Simulation summary

r2SCAN gives an In atom (with a share of the trapped electrons; neighbours O at 2.14, 2.20 and 2.38 Å; nearest metal Zn at 2.75 Å; 3.74 Å from the defect) at an O vacancy holding one H (charge -1; as H on metal; the missing O was bonded to 2 In and 1 Ga; nearest metals Ga at 1.7 Å, In at 1.9 Å, Ga at 3.3 Å, Zn at 3.6 Å and In at 3.7 Å) in amorphous InGaZnO4 of low density (4.75 g/cm³) (remark: a learned potential made the glass; it may ionize in a larger cell; metals trap two of the electrons, and in HSE06 such forms are almost never as stable as charge +1) a number of s electrons gained within the atom's sphere on introducing the defect of 0.29.

PBEsol gives SrTiO3 with the perovskite structure ((110) film clamped to the lattice of LaNiO3, space group Imm2, pseudocubic axes a ≤ b, single domain at 0 K and fixed strain) (remark: the same calculation in r2SCAN+rVV10 missed its lab check; functionals disagree over twofold along one direction; functionals disagree on whether it's polar; the cell is polar, so this may be a frozen ferroelectric's response; omits the quantum motion that keeps real SrTiO3 non-polar) a mean zero-frequency dielectric permittivity ε(0) of 260, a total (electronic + ionic) out-of-plane dielectric constant of 298, a static dielectric tensor component ε_aa of 331, a total (electronic + ionic) dielectric constant along b of 345 and a c-axis static dielectric constant of 104.

transition-state theory on r²SCAN+rVV10 predicts that the reaction CH3S* → CH3* + S* at a full inhibitor layer of methanethiol (bound by MeSH → CH3S* + ½ H2; 6.1 per nm²) on bare (111) face of copper (supercell area of 1.48 nm²) (remark: this method missed its lab check on layers' densities and losses; other bonds change too; the product can fall back, so it assumes a further step that takes 1 s; the products may lie far above their lowest places) has a log10 of net reaction events per site per second at 150 °C, disregarding competing reactions of -4.9, a log10 of net reaction events per site per second at 250 °C, disregarding competing reactions of -4.0, a log10 of net reaction events per site per second at 350 °C, disregarding competing reactions of -3.3 and a log10 of net reaction events per site per second at 450 °C, disregarding competing reactions of -2.9.

transition-state theory on optB88-vdW//r²SCAN+rVV10 predicts that the reaction [CH3O3S]* + HfCp(NMe2)3 → NMe2* + [CH3O3S]Hf(C5H5)(NMe2)2 (HfCp(NMe2)3 = (cyclopentadienyl)tris(dimethylamido)hafnium) at a full inhibitor layer of methanesulfonic acid (bound by MeSO3H + OH* → CH3SO3* + H2O; 3.4 per nm²) on amorphous SiO2 surface bearing 4.1 OH groups per nm² (surface cell area 1.45 nm², p = 10 Pa) (remark: not checked against measurements; an unconfirmed saddle; one patch of a glass that a learned potential made; the slab has a lower form; with estimated vibrations) has a log10 of net reaction events per site per second at 150 °C, disregarding competing reactions of -11.0, a log10 of net reaction events per site per second at 250 °C, disregarding competing reactions of -9.9 and a log10 of net reaction events per site per second at 350 °C, disregarding competing reactions of -9.1.

r2SCAN gives the H interstitial in ScAl in Pm-3m (ground-state configuration, H adjacent to 2 Al and 4 Sc) (remark: rough, from a coarse k-mesh) an Ω_rel of 0.8 Å3.

PBEsol predicts that a 6-atom titanium nucleus on clean θ-TaN(0001) (Ta-terminated) (most stable isomer lying flat on the surface) has a r_min(Ti-Ti) within the cluster of 2.40 Å, a shortest adsorbate–Ta(surface) distance of 2.59 Å, a net spin magnetization of the cluster by Hirshfeld partitioning of 0.0 μB and a metal–support adhesion energy of the whole cluster, with the free cluster held in its adsorbed shape (positive if bound) of 20.51 eV.

B2GP-PLYP-D3(BJ)//ωB97X-D3(BJ) gives the reaction HfOCl(g) + e⁻ → HfO⁺(g) + Cl⁻(g) + e⁻ (remark: not checked against measurements) a thermochemical threshold at 0 K of 8.53 eV.

HSE06 (relaxed in HSE06) + transition-state theory with r²SCAN prefactors gives an O vacancy in amorphous In-Ga oxide (In:Ga = 1:2) (180-atom sample no. 1) (remark: a learned potential made the glass; not checked against measurements; a lower path may be missing) a log10 D_eff [cm²/s] (T = 100 °C, E_F = CBM, trapping at q = 0) of -17.9, a log10 D_eff [cm²/s] (T = 200 °C, E_F = CBM, trapping at q = 0) of -14.1, a log10 D_eff [cm²/s] (T = 300 °C, E_F = CBM, trapping at q = 0) of -11.7 and a log10 D_eff [cm²/s] (T = 400 °C, E_F = CBM, trapping at q = 0) of -10.0.